Calculated properties

| formula | space group | case | experiment | functional | remark | result |
|---|---|---|---|---|---|---|
| monoclinic Na₂HOBr | P2₁/m, no. 11 | - | - | r²SCAN+D3(BJ) | - | formation energy -1.68 eV/atom |
| rhombohedral BaIrNiAg | R3m, no. 160 | - | - | HSE06 hybrid DFT | - | formation energy 0.09 eV/atom |
| tetragonal BaGa₂Po₄ | I422, no. 97 | - | - | MS0 | - | density of states within about 0.4 eV of the Fermi level 0.089 states/eV per atom |
| orthorhombic HfSi | Cmcm, no. 63 | - | - | DFT (PBEsol) | - | lowest optical phonon at the zone centre (negative if imaginary) 118.2 cm⁻¹ |
| Pb4Ge2S3Se3 | C2/m | - | - | DFT-LDA | doubtful: it includes the strain energy of another functional's geometry | formation energy -0.41 eV/atom |
| GaAl6As7 | I-4m2 | - | - | r2SCAN meta-GGA | - | hole mass (harmonic mean over directions) 0.252 m_e |
| rhombohedral Al₅P₂As₂Sb | R3m, no. 160 | under an applied pressure of 6 GPa | - | r2SCAN meta-GGA | - | lattice constant a 3.931 Å; lattice constant c 48.35 Å; density 3.606 g/cm³; mean distance to the nearest neighbour 2.377 Å; shortest distance from As to its first shell of neighbours 2.403 Å; longest distance from As to its first shell of neighbours 2.407 Å |
| tetragonal Cd₃Hg₂SeTe₄ | I4̄m2, no. 119 | - | - | PET-OMat-S+D3(BJ) (machine-learned potential) | - | volume 33.7 Å³/atom |
| orthorhombic RuPtO₄ | Cmmm, no. 65 | - | - | r2SCAN meta-GGA | doubtful | lowest optical phonon at the zone centre (negative if imaginary) 117.0 cm⁻¹ |
| full-Heusler TaFe2Al | Fm-3m | +2.4% biaxial strain in the (110) plane | - | PET-OMat-S (machine-learned potential) | - | energy relative to the unstrained cell 19.34 meV/atom; mean in-plane stress, positive in tension 9.559 GPa |
| cubic ThO₂ | Fm3̄m, no. 225 | - | thermal conductivity = 10 W/(m K) (cubic, ceramic, 293 K) | r2SCAN meta-GGA | - | lowest optical phonon at the zone centre (negative if imaginary) 272.7 cm⁻¹; mean lattice thermal conductivity at 300 K 15.62 W/(m K); mean lattice thermal conductivity at 300 K with a single isotope of each element 15.63 W/(m K) |
| orthorhombic InAl₃PAs₃ | Pmm2, no. 25 | uniaxially strained by -2% along [010] | - | DFT (PBEsol) | - | energy relative to the unstrained cell 3.017 meV/atom; uniaxial stress, positive in tension -2.080 GPa |
| YAuGe | P63mc | - | - | BEEF-vdW | - | formation energy -0.78 eV/atom |
| tetragonal Mg₂CdZn₂O₅ | I4̄m2, no. 119 | - | - | optB86b-vdW | - | volume 12.8 Å³/atom |
| tetragonal YInSbAsO₈ | I4̄m2, no. 119 | - | - | DFT (PBEsol) | without LO-TO splitting | highest zone-center phonon 860 cm-1 |
| cubic Ag₆InSn | Fm3̄m, no. 225 | - | - | PET-OMat-S (machine-learned potential) | - | volume 19.2 Å³/atom |
| cubic NiAu₇ | Fm3̄m, no. 225 | - | - | DFT-LDA | - | volume 15.9 Å³/atom |
| zinc-blende SiGe | F-43m | +1.5% biaxial strain in the (111) plane, other dimensions held | - | GFN1-xTB (tight binding) | - | energy relative to the unstrained cell 5.666 meV/atom; mean in-plane stress, positive in tension 2.506 GPa |
| orthorhombic ScAlN₂ | Pmc2₁, no. 26 | uniaxially strained by +0.75% along [010] | - | TM | - | volume 11.9 Å³/atom |
| orthorhombic SrBaAl₂ | Amm2, no. 38 | - | - | DFT (PBEsol) | without LO-TO splitting | highest zone-center phonon 315 cm-1 |
| hexagonal Cr₂InB | P6₃/mmc, no. 194 | in the Cr₂AlB lattice | - | HSE06 hybrid DFT | - | magnetic moment 0.29 μB/atom |
| Ca2AgO6I | R3 | +4.5% uniaxial strain along [1-100] | - | r2SCAN meta-GGA | without LO-TO splitting | highest zone-center phonon 665 cm-1 |
| TaNbMo2 | P4/mmm | - | - | SevenNet-l3i5 (machine-learned potential) | - | volume 17.0 Å³/atom |
| rhombohedral Ga₇P₅Sb₂ | R3m, no. 160 | in the In₇P₅Sb₂ lattice | - | PET-MAD-S 1.6 (machine-learned potential) | - | lowest optical phonon at the zone centre (negative if imaginary) 32.44 cm⁻¹ |
| orthorhombic K₂PdO₂ | Cmc2₁, no. 36 | - | - | HSE06 hybrid DFT | doubtful: it includes the strain energy of another functional's geometry | formation energy -1.06 eV/atom |
| trigonal ZrMn₂O₆ | P3̄1m, no. 162 | - | - | DFT-LDA | not the ground state | largest spin moment on one atom 2.349 μB |
| rhombohedral Au₈SF₆ | R3̄, no. 148 | - | - | r2SCAN meta-GGA | - | calculated band gap 0.16 eV |
| hexagonal TaCu₂ | P6/mmm, no. 191 | - | - | HSE06 hybrid DFT | - | calculated band gap 0.00 eV |
| γ′-Ni₃Al | Pm3̄m, no. 221 | - | saturation moment per atom = 0.0563 μB (magnetization measurement) | LDA (VWN) | - | magnetic moment 0.08 μB/atom |
| trigonal Hf₂TiSe₄Te₂ | P3m1, no. 156 | - | - | HSE06+D3(BJ) | - | density of states within about 0.2 eV of the Fermi level 0.165 states/eV per atom |
| InGa3AsSb3 | Pm | - | - | DFT (PBEsol) | - | volume 28.5 Å³/atom |
| monoclinic Cd₄SeTe₃ | Pm, no. 6 | -1.5% isotropic strain within the (001) plane | - | DFT (PBEsol) | - | lowest optical phonon at the zone centre (negative if imaginary) 24.15 cm⁻¹ |